First-principles data

formula  case  theory  remark  result
reduced-density amorphous InGaZnO4 (ρ = 5.53 g cm⁻³)  Zn atom (bonded to 4 O at 1.94 to 2.16 Å), melt-quench model no. 4, without defects  LAK on r²SCAN geometries  such values missed their lab check; a learned potential made the glass  ⁶⁷Zn quadrupolar coupling constant C_Q -22.3 MHz
amorphous In-Ga-Zn-O (In:Ga:Zn = 4:1:1)  Zn atom (bonded to 4 O at 1.91 to 2.13 Å), melt-quench model no. 4, without defects  r²SCAN  such values missed their lab check; a learned potential made the glass  ⁶⁷Zn quadrupolar coupling constant C_Q -26.9 MHz; electric field gradient asymmetry parameter 0.57
amorphous In-Ga-Zn-O (In:Ga:Zn = 1:1:2)  Zn atom (bonded to 4 O; 2.58 Å from the defect) at an O vacancy (charge +2; the missing O was bonded to 2 Ga and 1 Zn; nearest metals Zn at 1.9 Å, Ga at 2.2 Å, Zn at 2.5 Å, Zn at 2.6 Å and Ga at 2.9 Å)  LAK on r²SCAN geometries  such values missed their lab check; a learned potential made the glass; includes a lasting rearrangement of the glass  ⁶⁷Zn quadrupolar coupling constant C_Q 24.6 MHz
amorphous In-Ga-Zn-O (In:Ga:Zn = 1:1:4)  Zn atom (bonded to 4 O; 3.98 Å from the defect) at an O vacancy holding one H (charge -1; as H on metal; the missing O was bonded to 1 In and 2 Zn; nearest metals Zn at 1.9 Å, Zn at 1.9 Å, In at 2.5 Å, Zn at 3.0 Å and Ga at 3.1 Å)  LAK on r²SCAN geometries  such values missed their lab check; a learned potential made the glass; metals trap two of the electrons, and in HSE06 such forms are almost never as stable as charge +1; includes a lasting rearrangement of the glass  ⁶⁷Zn quadrupolar coupling constant C_Q -34.8 MHz
amorphous In-Ga-Zn oxide (In:Ga:Zn = 2:1:1)  Zn atom (bonded to 4 O; 3.70 Å from the defect) at interstitial H (charge -1; as H on metal; nearest metals Ga at 1.6 Å, In at 2.1 Å, Ga at 2.9 Å, Ga at 3.3 Å and Ga at 3.7 Å)  r²SCAN  such values missed their lab check; a learned potential made the glass; usually not the lowest form at this charge; includes a lasting rearrangement of the glass  ⁶⁷Zn quadrupolar coupling constant C_Q -20.7 MHz; electric field gradient asymmetry parameter 0.27
amorphous In-Ga-Zn-O (In:Ga:Zn = 4:2:3)  Zn atom (bonded to 4 O; 2.82 Å from the defect) at an O vacancy holding two H (charge +2; as one H on metal and a hydroxyl; the missing O was bonded to 3 In; nearest metals In at 2.1 Å, In at 2.5 Å, Zn at 2.8 Å, In at 2.9 Å and Zn at 3.4 Å)  r²SCAN  such values missed their lab check; a learned potential made the glass  ⁶⁷Zn quadrupolar coupling constant C_Q -19.4 MHz; electric field gradient asymmetry parameter 0.74
amorphous oxide of In and Zn in the atomic ratio 1:3  Zn atom (bonded to 4 O; 2.50 Å from the defect) at interstitial H (charge +1; as a hydroxyl; nearest metals Zn at 2.5 Å, In at 2.6 Å, Zn at 2.6 Å, Zn at 2.6 Å and Zn at 2.6 Å)  HSE06 on r²SCAN geometries  such values missed their lab check; a learned potential made the glass  ⁶⁷Zn quadrupolar coupling constant C_Q -23.7 MHz
amorphous In-Ga-Zn oxide (In:Ga:Zn = 3:1:2)  Zn atom (bonded to 4 O; 3.96 Å from the defect) at an O vacancy (charge 0; the missing O was bonded to 2 In, 1 Ga and 1 Zn; nearest metals Ga at 1.5 Å, In at 1.9 Å, Zn at 2.0 Å, In at 2.6 Å and Ga at 3.0 Å)  LAK on r²SCAN geometries  such values missed their lab check; a learned potential made the glass  ⁶⁷Zn quadrupolar coupling constant C_Q 13.4 MHz
amorphous In-Ga-Zn-O (In:Ga:Zn = 1:3:6)  Zn atom (bonded to 5 O at 1.92 to 2.47 Å), melt-quench model no. 4, without defects  r²SCAN  such values missed their lab check; a learned potential made the glass  ⁶⁷Zn quadrupolar coupling constant C_Q -19.3 MHz; electric field gradient asymmetry parameter 0.83
amorphous oxide of In and Zn in the atomic ratio 1:5  Zn atom (bonded to 4 O at 1.90 to 2.00 Å), melt-quench model no. 1, without defects  r²SCAN  such values missed their lab check; a learned potential made the glass  ⁶⁷Zn quadrupolar coupling constant C_Q -15.8 MHz; electric field gradient asymmetry parameter 0.71
amorphous Ga-Zn oxide (Ga:Zn = 1:5)  Zn atom (bonded to 4 O; 3.33 Å from the defect) at an O vacancy holding one H (charge -1; as H on metal; the missing O was bonded to 1 Ga and 3 Zn; nearest metals Zn at 1.4 Å, Zn at 1.9 Å, Zn at 2.0 Å, Ga at 2.3 Å and Zn at 3.3 Å)  LAK on r²SCAN geometries  such values missed their lab check; a learned potential made the glass; it may ionize in a larger cell; metals trap two of the electrons, and in HSE06 such forms are almost never as stable as charge +1  ⁶⁷Zn quadrupolar coupling constant C_Q 24.4 MHz
amorphous oxide of In and Zn in the atomic ratio 1:1  Zn atom (bonded to 4 O at 1.86 to 2.05 Å), melt-quench model no. 1, without defects  LAK on r²SCAN geometries  such values missed their lab check; a learned potential made the glass  ⁶⁷Zn quadrupolar coupling constant C_Q -18.5 MHz
amorphous oxide of Ga and Zn in the atomic ratio 5:1  Zn atom (bonded to 4 O; to 5 O without the defect; 2.54 Å from the defect) at an O vacancy (charge +2; the missing O was bonded to 2 Ga and 2 Zn; nearest metals Ga at 2.2 Å, Ga at 2.4 Å, Zn at 2.5 Å, Zn at 2.7 Å and Ga at 3.0 Å)  r²SCAN  such values missed their lab check; a learned potential made the glass; includes a lasting rearrangement of the glass; the sign means little, as η is near 1  ⁶⁷Zn quadrupolar coupling constant C_Q 16.7 MHz; electric field gradient asymmetry parameter 0.93
amorphous In-Ga-Zn-O (In:Ga:Zn = 1:2:1)  Zn atom (bonded to 5 O at 1.90 to 2.49 Å), melt-quench model no. 1, without defects  LAK on r²SCAN geometries  such values missed their lab check; a learned potential made the glass  ⁶⁷Zn quadrupolar coupling constant C_Q -28.4 MHz
amorphous In-Ga-Zn-O (In:Ga:Zn = 5:1:6)  Zn atom (bonded to 4 O; 3.57 Å from the defect) at an O vacancy holding two H (charge +2; as one H on metal and a hydroxyl; the missing O was bonded to 2 In and 1 Ga; nearest metals Ga at 1.7 Å, In at 2.1 Å, Zn at 3.2 Å, In at 3.3 Å and Zn at 3.4 Å)  HSE06 on r²SCAN geometries  such values missed their lab check; a learned potential made the glass  ⁶⁷Zn quadrupolar coupling constant C_Q -18.8 MHz
amorphous In-Ga-Zn-O (In:Ga:Zn = 2:1:3)  Zn atom (bonded to 4 O; to 5 O without the defect; 2.26 Å from the defect) at an O vacancy holding two H (charge +2; as one H on metal and a hydroxyl; the missing O was bonded to 1 In and 2 Zn; nearest metals Zn at 1.9 Å, In at 2.2 Å, Zn at 2.4 Å, In at 3.1 Å and Zn at 3.6 Å)  HSE06 on r²SCAN geometries  such values missed their lab check; a learned potential made the glass  ⁶⁷Zn quadrupolar coupling constant C_Q 45.9 MHz